Calculated properties

compound, symmetry, case, theory, mean density of states in a window of roughly ±0.4 eV centred on E_F [states/eV per atom]
Sn₂GaY₆, P-62m, "neutral point defect V_Sn, cell size N_atoms = 27", r²SCAN+rVV10, 1.233
Al₄Pt₁₁Sn, Pm, closely spaced dopants, SOGGA, 0.259